When a rock-salt KBr(001) slab (9.8 Å film) is calculated with LDA (remark: doubtful: it includes the strain energy of another functional's geometry), the surface energy is 0.17 J/m2. When the (110) surface of Sr3BeN2O (P4/mmm) (13.2 Å film) is calculated with PBEsol, the surface energy is 0.59 J/m2. We ran PET-OMat-S (machine-learned potential) on a tetragonal WPt4Cu3(100) slab (I4/mmm) (7.8 Å film) and found that its surface energy is 1.97 J/m2. We ran MEAM (force field) on an orthorhombic Ti2Pd3(100) slab (Cmcm) (14.1 Å film) (remark: doubtful) and found that its surface energy is 2.03 J/m2. We ran vdW-DF3-opt2 on a tetragonal V5Cr4Ni(110) slab (P4/mmm) (8.2 Å film) (remark: doubtful: it includes the strain energy of another functional's geometry) and found that its surface energy is 3.04 J/m2. We ran HSE06 on a tetragonal Ru3PtGeSi3(110) slab (P4mm) (10.6 Å film) (remark: doubtful: it includes the strain energy of another functional's geometry) and found that its surface energy is 0.94 J/m2. When a tetragonal Cs2MgBr4(100) slab (I4/mmm) (8.0 Å film) is calculated with HSE06, the surface energy is 0.15 J/m2. We ran WC on an orthorhombic BaSr2Pd(001) slab (Cmcm) (20.7 Å film) (remark: doubtful: it includes the strain energy of another functional's geometry) and found that its surface energy is 0.38 J/m2.